Simulation summary

Compound; Symmetry; Case; Method; Remark; E_vac − E_VBM [eV]
GaNO4; I-4, tetragonal; (100) face, 9.1 Å film; DFT (PBEsol); -; 7.69
Li2TaNbO6; R-3, rhombohedral; (11-20) face, 5.2 Å film; HSE06@PBE; doubtful: the cells may differ in a second way, such as a distortion that only some of them made, so their differences needn't come from the stated change; 7.84
Ta2O5; Cmmm, orthorhombic; (010) face, 6.5 Å film; PBE0@PBE; -; 7.19
ReSSe; P-1; sheet, 1 layer; rev-vdW-DF2; -; 5.39